trigonal Si7C (space group P3m1) by TPSS (remark: doubtful: it includes the strain energy of another functional's geometry) => energy of mixing from C and Si in the P63/mmc structure 208.9 meV/atom